Te substituting for Cu in delafossite CuGaO2 (R-3m) (14.3% Te) was studied in r²SCAN, where its net spin moment of the cell equals 1 μB and its largest spin moment on one atom equals 0.186 μB.
Within TASK, a neutral Sr vacancy in SrS2 (C2/c) (24-atom cell) (remark: doubtful: the moment doesn't fit the electron count, so bands are partly filled on this k-mesh) is found to have a net spin moment of the cell of 1.673 μB and a largest spin moment on one atom of 0.121 μB.
Within PBEsol, S-site Br (site 1 of 2) in barium copper tin sulfide (BaCu₂SnS₄) (P3₁21) (1 out of 12) (remark: doubtful) is found to have a net spin moment of the cell of 0.000 μB and a largest spin moment on one atom of 0.000 μB.
Ti substituting for Bi in Ba2BiInSe5 (Cmc21) (16.7% Ti) was studied in PBEsol (remark: doubtful: the moment doesn't fit the electron count, so bands are partly filled on this k-mesh), where its net spin moment of the cell equals 0.750 μB and its largest spin moment on one atom equals 0.539 μB.
F-site O (2-fold site) in Rb₂TiF₅ (P4/mmm) (1 out of 20) was studied in HSE06, where its net spin moment of the cell equals 3 μB and its largest spin moment on one atom equals 0.903 μB.
Within PBEsol, Cd substituting for Fe in CuFeI4 (C2) (1 in 6) (remark: doubtful: the moment doesn't fit the electron count, so bands are partly filled on this k-mesh) is found to have a net spin moment of the cell of 4.178 μB and a largest spin moment on one atom of 3.426 μB.
Zn-site Pt in wurtzite zinc monosulfide (1 out of 18) was studied in r²SCAN, where its net spin moment of the cell equals 2 μB and its largest spin moment on one atom equals 0.900 μB.
Rh-site Cr in NaRhSe₂ (R-3m) (1 out of 7) was studied in r²SCAN, where its net spin moment of the cell equals 3 μB and its largest spin moment on one atom equals 3.110 μB.
A neutral As-site vacancy (site 4 of 4) in Ga₂AlAs₂Sb (Pm) (24 atoms per supercell) was studied in r²SCAN (remark: doubtful), where its net spin moment of the cell equals 0.480 μB and its largest spin moment on one atom equals 0.042 μB.
Within r²SCAN, a neutral O interstitial in Rb3BiF6 (R3) (30-atom cell) is found to have a net spin moment of the cell of 2 μB and a largest spin moment on one atom of 1.154 μB.
A neutral H interstitial in Ag2Cr3TaS8 (P2/m) (28-atom cell) was studied in SOGGA (remark: not the ground state), where its net spin moment of the cell equals 19 μB and its largest spin moment on one atom equals 2.857 μB.
Within r2SCAN-L, neutral interstitial Li in Zr₃GeO₈ (I-42m) (24 atoms per supercell) is found to have a net spin moment of the cell of 1 μB and a largest spin moment on one atom of 0.267 μB.
A neutral Ca interstitial in Ca2MnBr6 (P-31m) (27-atom cell) was studied in rVV10, where its net spin moment of the cell equals 13 μB and its largest spin moment on one atom equals 4.365 μB.
Within PBEsol, a neutral Ca-on-Mn antisite in SrCaMnO₄ (I4mm) (28 atoms per supercell) is found to have a net spin moment of the cell of 1 μB and a largest spin moment on one atom of 2.283 μB.
Within HSE06, Cr substituting for As in Cu3AsS4 (I-42m) (1 in 4) is found to have a net spin moment of the cell of 1.171 μB and a largest spin moment on one atom of 2.263 μB.
Ni-site Mn in Fe₂Ir₉Ni (P4/mmm) (1 out of 4) was studied in PBEsol (remark: doubtful: the cells may be in different spin or electronic states, so their differences needn't come from the stated change), where its net spin moment of the cell equals 6.549 μB.
Cr substituting for Sn in ZnSnSb2 (I-42d) (1 in 8) was studied in PBEsol (remark: doubtful: the moment doesn't fit the electron count, so bands are partly filled on this k-mesh), where its net spin moment of the cell equals 2.76 μB and its largest spin moment on one atom equals 3.110 μB.
Within PBEsol, Sr-site Na in SrPdBi₂O₆ (R3) (1 out of 4) is found to have a net spin moment of the cell of 1 μB and a largest spin moment on one atom of 0.112 μB.
Fe-site Zn in cryolite-type trisodium hexafluoroferrate (1 out of 4) was studied in r²SCAN, where its net spin moment of the cell equals 14 μB and its largest spin moment on one atom equals 4.108 μB.
Neutral interstitial H in Tl₂InBiBr₆ (R3) (30 atoms per supercell) was studied in PBEsol, where its net spin moment of the cell equals 1 μB and its largest spin moment on one atom equals 0.079 μB.
Within r²SCAN, Ga-site Cu (4-fold site) in beta-gallium sesquioxide (1 out of 12) is found to have a net spin moment of the cell of 2 μB and a largest spin moment on one atom of 0.970 μB.
Within PBEsol, Bi-site Sb in MoBiF₆ (R-3) (1 out of 4) is found to have a net spin moment of the cell of 12 μB and a largest spin moment on one atom of 1.904 μB.
Within rVV10, Pt-site Co in PtN₂O₂ (R-3m) (1 out of 7) (remark: doubtful: the cell isn't fully relaxed) is found to have a net spin moment of the cell of 1 μB and a largest spin moment on one atom of 0.595 μB.
O-site S (4-fold site) in KNaGdTaO₅ (P4/nmm) (1 out of 20) was studied in EV93, where its net spin moment of the cell equals 28 μB and its largest spin moment on one atom equals 6.749 μB.